Calculated properties

Q: What does LAK give for La replacing Nb in beta-Nb₂C (space group P-31m, #162) (doped with 16.7% lanthanum)?
A: The average DOS within approximately ±0.4 eV of the Fermi level is 0.574 states/eV per atom.

Task: estimate the r2SCAN result for Si replacing Ga in GaAl₂C (space group P6₃/mmc, #194) (doped with 25% silicon).
Answer: a 3.048 Å, unit-cell edge length c 13.09 Å, average bond length at the dopant site (12 nearest neighbors) 2.910 Å and ΔV/V (per-atom volumes) -1.265 %

Q: What does r²SCAN+rVV10+SOC give for a 2D sheet of HfSn₃S₅Se₃ (space group Pm, #6) (layer count 1)?
A: The electron effective mass m* is 0.32 mₑ.

Task: estimate the HSE03 result for a neutral Hf vacancy in La₂HfZrO₇ (space group Imma, #74) (44 atoms/cell).
Answer: computed largest eigenvalue gap in the neighborhood of the Fermi level 3.208 eV, computed HOMO-LUMO gap 0.626 eV, total spin moment per cell 4 μ_B and largest atomic spin magnetic moment 0.769 μ_B

Task: estimate the mBEEF result for K₂AuBr₅ (space group C2/m, #12) (remark: doubtful: it includes the strain energy of another functional's geometry).
Answer: ΔH_f -1.20 eV atom⁻¹

Task: estimate the SevenNet-l3i5 (machine-learned potential) result for a neutral Te-on-Se antisite defect (site 2 of 2) in Cu₃Ga₃Se₂Te₄ (space group Cc, #9) (24-atom supercell, referenced to the pure elements).
Answer: formation energy 0.37 eV

Q: What does PET-MAD-S 1.6 (machine-learned potential) give for ScIr2Ga4 (space group R-3m)?
A: The atomic volume is 16.2 Å³/atom.

Task: estimate the r2SCAN result for Mo₆C₂AsP (space group Amm2, #38).
Answer: density 8.871 g/cm3, mean NN distance 2.183 Å, a 7.858 Å, lattice parameter b 3.159 Å, unit-cell edge length c 10.64 Å and mean interatomic distance between arsenic and its 8 nearest neighbouring atoms 2.645 Å

Task: estimate the r²SCAN+rVV10 result for As replacing Ni in beta1-Ni₃Si (1 out of 24).
Answer: energy of substitution 1.87 eV

Q: What does rev-vdW-DF2 give for a sheet of InGa3Se3S (space group Pm) (2 layers) (remark: doubtful)?
A: The directional harmonic mean hole mass ⟨1/m_h*⟩⁻¹ is 2.225 mₑ.

Q: What does PET-OMAD-S (machine-learned potential) give for ordered AlAs₀.₄Sb₀.₆ (space group R3m, #160)?
A: The ΔH_f is -0.21 eV atom⁻¹.

Q: What does r2SCAN give for the (001) surface of Y3Se2S2 (space group C2/m) (13.6 Å film)?
A: The mean NN distance is 2.750 Å, the distance between the top and bottom atomic planes of the slab is 12.04 Å and the shortest nearest-neighbor distance is 2.670 Å.

Task: estimate the r²SCAN+SOC result for a neutral Rh vacancy (site 3 of 3) in Y₄Rh₃Pt (space group P4/mmm, #123) (32 atoms/cell).
Answer: average DOS within approximately ±0.4 eV of the Fermi level 0.479 states/eV per atom

Task: estimate the SevenNet-l3i5 (machine-learned potential) result for S replacing O (site 5 of 7) in Ba₂Ti₁₃O₂₂ (space group Cmce, #64) (1 out of 44).
Answer: energy of substitution 4.15 eV

Task: estimate the PBEsol result for the (111) surface of Y6Al2C (space group Fm-3m) (16.6 Å film).
Answer: workfunction 3.59 eV

Q: What does r2SCAN give for Mo replacing W in Ta₂W (space group C2/m, #12) (1 out of 12)?
A: The average DOS within approximately ±0.4 eV of the Fermi level is 0.921 states/eV per atom.

Task: estimate the r2SCAN result for the (001) surface of Ta6W5Al (space group Immm) (6.8 Å film).
Answer: average DOS within approximately ±0.2 eV of the Fermi level 0.855 states/eV per atom

Q: What does optB88-vdW give for SrS₂ (space group C2/c, #15) (remark: doubtful: it includes the strain energy of another functional's geometry)?
A: The ΔH_f is -1.76 eV atom⁻¹.

Task: estimate the HSE06 result for Cs4Ca2Cl4IBr3 (space group Amm2).
Answer: ΔH_f -2.22 eV atom⁻¹

Q: What does r²SCAN+SOC give for Sc₂Zr₃C₄ (space group C2/m, #12)?
A: The average DOS within approximately ±0.4 eV of the Fermi level is 0.357 states/eV per atom.

Q: What does HISS give for MoSi₃C₄ (space group Cm, #8)?
A: The computed energy band gap is 0.00 eV.

Task: estimate the r2SCAN result for a neutral In vacancy (site 2 of 4) in In4Ga3BP8 (space group P2) (32-atom cell).
Answer: avg. 1NN radial relaxation around the defect (+ outward, − inward) -0.118 Å and maximum host-atom displacement 0.230 Å

Task: estimate the LDA result for a sheet of InSbTe3 (space group P2/m) (2 layers).
Answer: cleavage energy E_cl 0.30 J m-2

Task: estimate the r2SCAN result for B replacing Ga in ordered In₀.₇₅Ga₀.₂₅N (space group P-4m2, #115) (1 out of 8).
Answer: computed HOMO-LUMO gap 0.195 eV and computed largest eigenvalue gap in the neighborhood of the Fermi level 0.216 eV

Task: estimate the PBEsol result for Zn substituting for Sn in TiCoSn (space group Pnma) (1 in 8).
Answer: energy of substitution 1.01 eV

Task: estimate the PBEsol result for the (101) facet of Sc₄TiIr₅ (space group P4/mmm, #123) (12.2 Å thick layer).
Answer: average DOS within approximately ±0.2 eV of the Fermi level 0.568 states/eV per atom

Q: What does vdW-DF give for a neutral Co-on-Ir antisite defect in ZrIrCo₄ (space group F-43m, #216) (24 atoms/cell)?
A: The average DOS within approximately ±0.4 eV of the Fermi level is 1.339 states/eV per atom, the degree of spin polarisation around E_F is -62.64 %, the total spin moment per cell is 25.08 μ_B and the largest atomic spin magnetic moment is 1.657 μ_B.

Q: What does PBEsol give for LaAgZn₂ (space group Pnma, #62)?
A: The atomic volume is 20.0 Å³/atom.

Task: estimate the BEEF-vdW result for the (11-20) facet of CoPt₂Cu (space group R-3m, #166) (13.4 Å thick layer).
Answer: net spin moment 0.60 μ_B/atom

Q: What does HSE06 give for Hg replacing In in InGa₂AlP₄ (space group Pm, #6) (1 out of 4)?
A: The energy of substitution is 1.91 eV.

Task: estimate the HSE06 result for a neutral C vacancy in Hf4AuC2S (space group P-6m2) (32-atom cell).
Answer: average DOS within approximately ±0.4 eV of the Fermi level 0.368 states/eV per atom

Q: What does PBEsol give for a neutral Cr vacancy in CrN₂ (space group P6₃/mmc, #194) (54 atoms/cell) (remark: doubtful)?
A: The total spin moment per cell is 0.158 μ_B and the largest atomic spin magnetic moment is 0.010 μ_B.